Calculations on SnInSc4N in Cmcm with r2SCAN yield an interband ε_2 at 3 eV of 13 and an interband ε_2 at 5 eV of 9.6.

With r2SCAN, we obtain for Zn2AuMg4Ba in R-3m an interband ε_2 at 3 eV of 6.6 and an interband ε_2 at 5 eV of 2.2.

With r2SCAN, we obtain for CsHg3F9 in P6/mmm an interband ε_2 at 0.5 eV of 7.0, an interband ε_2 at 0.75 eV of 3.8, an interband ε_2 at 1 eV of 1.6, an interband ε_2 at 1.25 eV of 0.80, an interband ε_2 at 1.5 eV of 0.21 and an interband ε_2 at 2 eV of 0.09.

With r2SCAN, we obtain for AlZnRh2Ca2 in Ibam an interband ε_2 at 3 eV of 8.9 and an interband ε_2 at 5 eV of 3.3.

Calculations on BiPtPd in C2/m with r2SCAN yield an interband ε_2 at 0.5 eV of 65, an interband ε_2 at 0.75 eV of 50, an interband ε_2 at 1 eV of 38, an interband ε_2 at 1.25 eV of 31, an interband ε_2 at 1.5 eV of 31 and an interband ε_2 at 2 eV of 19.

Calculations on AlAgMg5 in C2/c with r2SCAN yield an interband ε_2 at 3 eV of 4.9 and an interband ε_2 at 5 eV of 0.98.

Calculations on Ga2ZnNiSr2 in Ibam with r2SCAN yield an interband ε_2 at 3 eV of 7.7 and an interband ε_2 at 5 eV of 4.6.

With r2SCAN, we obtain for Os2K3P3 in P2_1/m an interband ε_2 at 3 eV of 8.0 and an interband ε_2 at 5 eV of 4.8.

Calculations on MoCr2MnO8 in Cmmm with r2SCAN+U yield an interband ε_2 at 0.5 eV of 5.0, an interband ε_2 at 0.75 eV of 2.0, an interband ε_2 at 1 eV of 2.0, an interband ε_2 at 1.25 eV of 3.0, an interband ε_2 at 1.5 eV of 3.4 and an interband ε_2 at 2 eV of 5.7.

With r2SCAN, we obtain for Ir2GdB2 in Fddd an interband ε_2 at 3 eV of 13 and an interband ε_2 at 5 eV of 8.0.

With r2SCAN, we obtain for YSc2SnB in P4/mmm an interband ε_2 at 0.5 eV of 20, an interband ε_2 at 0.75 eV of 15, an interband ε_2 at 1 eV of 16, an interband ε_2 at 1.25 eV of 19, an interband ε_2 at 1.5 eV of 19 and an interband ε_2 at 2 eV of 17.

Calculations on Pd2LuSi in Pnma with r2SCAN yield an interband ε_2 at 0.5 eV of 44, an interband ε_2 at 0.75 eV of 35, an interband ε_2 at 1 eV of 27, an interband ε_2 at 1.25 eV of 27, an interband ε_2 at 1.5 eV of 26 and an interband ε_2 at 2 eV of 22.

With r2SCAN+rVV10, we obtain for BaIn2As2 in R-3m an interband ε_2 at 0.5 eV of 1.8, an interband ε_2 at 0.75 eV of 1.6, an interband ε_2 at 1 eV of 1.7, an interband ε_2 at 1.25 eV of 2.0, an interband ε_2 at 1.5 eV of 2.8 and an interband ε_2 at 2 eV of 8.1.

With r2SCAN, we obtain for ZrPd6Pt5 in Immm an interband ε_2 at 3 eV of 14 and an interband ε_2 at 5 eV of 6.0.

With r2SCAN, we obtain for WTa5 in C2/m an interband ε_2 at 3 eV of 17 and an interband ε_2 at 5 eV of 15.

Calculations on RhNi5Cr2 in Immm with r2SCAN yield an interband ε_2 at 3 eV of 14 and an interband ε_2 at 5 eV of 6.7.

Calculations on Al2IrTa in P4/mmm with r2SCAN yield an interband ε_2 at 0.5 eV of 21, an interband ε_2 at 0.75 eV of 27, an interband ε_2 at 1 eV of 28, an interband ε_2 at 1.25 eV of 27, an interband ε_2 at 1.5 eV of 27 and an interband ε_2 at 2 eV of 24.

Calculations on AuNi3Si6 in R-3m with r2SCAN yield an interband ε_2 at 0.5 eV of 17, an interband ε_2 at 0.75 eV of 11, an interband ε_2 at 1 eV of 15, an interband ε_2 at 1.25 eV of 16, an interband ε_2 at 1.5 eV of 18 and an interband ε_2 at 2 eV of 20.

With r2SCAN, we obtain for Au2YbSi2 in I4/mmm an interband ε_2 at 0.5 eV of 67, an interband ε_2 at 0.75 eV of 55, an interband ε_2 at 1 eV of 22, an interband ε_2 at 1.25 eV of 17, an interband ε_2 at 1.5 eV of 11 and an interband ε_2 at 2 eV of 12.

With r2SCAN, we obtain for Pd6SiSb2 in P-62m an interband ε_2 at 0.5 eV of 33, an interband ε_2 at 0.75 eV of 49, an interband ε_2 at 1 eV of 33, an interband ε_2 at 1.25 eV of 27, an interband ε_2 at 1.5 eV of 21 and an interband ε_2 at 2 eV of 27.

Calculations on TiScP2 in R-3m with r2SCAN yield an interband ε_2 at 0.5 eV of 21, an interband ε_2 at 0.75 eV of 13, an interband ε_2 at 1 eV of 14, an interband ε_2 at 1.25 eV of 13, an interband ε_2 at 1.5 eV of 12 and an interband ε_2 at 2 eV of 14.

Calculations on RuMnCrSb in F-43m with r2SCAN yield an interband ε_2 at 3 eV of 16 and an interband ε_2 at 5 eV of 8.9.

Calculations on Ti3ZnO in Cmcm with r2SCAN yield an interband ε_2 at 3 eV of 14 and an interband ε_2 at 5 eV of 6.9.

With r2SCAN, we obtain for Al3Au7La2 in P2/m an interband ε_2 at 0.5 eV of 100, an interband ε_2 at 0.75 eV of 57, an interband ε_2 at 1 eV of 31, an interband ε_2 at 1.25 eV of 21, an interband ε_2 at 1.5 eV of 16 and an interband ε_2 at 2 eV of 12.

Calculations on InZn11Pd in C2/m with r2SCAN yield an interband ε_2 at 3 eV of 9.5 and an interband ε_2 at 5 eV of 3.2.

With r2SCAN, we obtain for GaNi6Zr in P4/mmm an interband ε_2 at 3 eV of 15 and an interband ε_2 at 5 eV of 7.7.

Calculations on Ir9VNb2 in P4/mmm with r2SCAN yield an interband ε_2 at 0.5 eV of 27, an interband ε_2 at 0.75 eV of 38, an interband ε_2 at 1 eV of 36, an interband ε_2 at 1.25 eV of 49, an interband ε_2 at 1.5 eV of 45 and an interband ε_2 at 2 eV of 47.

Calculations on Al2Zn15Sr2 in R-3m with r2SCAN yield an interband ε_2 at 3 eV of 14 and an interband ε_2 at 5 eV of 3.4.

With r2SCAN, we obtain for ordered LiHg0.2Cd0.8 in P4/mmm an interband ε_2 at 3 eV of 3.4 and an interband ε_2 at 5 eV of 1.3.

With r2SCAN, we obtain for Zr6CuZn5 in Immm an interband ε_2 at 0.5 eV of 36, an interband ε_2 at 0.75 eV of 37, an interband ε_2 at 1 eV of 31, an interband ε_2 at 1.25 eV of 24, an interband ε_2 at 1.5 eV of 21 and an interband ε_2 at 2 eV of 26.

With r2SCAN, we obtain for IrNiLa3 in C2/m an interband ε_2 at 0.5 eV of 63, an interband ε_2 at 0.75 eV of 46, an interband ε_2 at 1 eV of 32, an interband ε_2 at 1.25 eV of 26, an interband ε_2 at 1.5 eV of 22 and an interband ε_2 at 2 eV of 17.

Calculations on Au2Ag in Immm with r2SCAN yield an interband ε_2 at 3 eV of 6.8 and an interband ε_2 at 5 eV of 4.5.